Computed values

compound; symmetry; functional; remark; heat of formation [eV/atom]; lab value
ThCu2Sn2; P4/nmm; r2SCAN+SOC; -; -0.37; -
ZrSnSe4; P2/m; DFT-PBE; doubtful: it includes the strain energy of another functional's geometry; -0.78; -
ordered In0.25Ga0.75Sb; R3m; DFT (LDA); -; -0.10; -
Ti3Pb; P63/mmc; LAK; doubtful: it includes the strain energy of another functional's geometry; 0.07; -
V2O5; I4/mmm; DFT-PBEsol; -; -2.16; V2O5 (Pmmn): formation enthalpy = -1551.3 kJ/mol (298 K)
RuRh; R-3m; DFT-PBE; -; 0.05; -
Pb2ScNbO6; Pmm2; DFT-PBEsol; -; -2.38; -
Zr5C2N3; R-3m; DFT-PBE; -; -1.45; -